Simulation summary

With DFT-HSE06, we obtain for a Si_Hf-W_Hf pair in HfZrO4 (hafnium zirconate) (#7) (polar orthorhombic phase, Hf and Zr in alternate (001) planes, charge -1, spin 3/2, about C1 symmetry, nucleus: Zr with 7 O at 2.05 to 2.28 Å, 3.42 Å from the atom with the most spin) (remark: hardly checked against measurements for such a metal; the isotropic part is numerically unsure by about 3 MHz; the isotropic part lacks core polarization) a zirconium-91 principal hyperfine coupling (smallest in magnitude) of -3.81 MHz, an intermediate-magnitude principal value of the ⁹¹Zr hyperfine tensor of -4.36 MHz and a largest-magnitude principal value of the ⁹¹Zr hyperfine tensor of -4.96 MHz.